[MACE-MPA-0 (machine-learned potential)] AlInSb₂ (#8), uniaxially strained by +1% along [001]: volume = 33 Å³/atom
[CHGNet 0.3.0 (machine-learned potential)] Mo2O3S3 (C2/m) (remark: doubtful: it relaxed to a cell whose proportions differ from the given one's by over 8%; without LO-TO splitting): highest zone-center phonon = 805 cm-1
[GLLB-SC] Ga₂AlIn₃Se₆, atomically thin sheet: electron effective mass = 0.21 m_e
[DFT-PBEsol] monoclinic WO3 (P21/c), +2.4% biaxial strain in the (100) plane (remark: doubtful: the result may have an error that comes from the set-up or the analysis): longest distance from O to its first shell of neighbours = 2.053 Å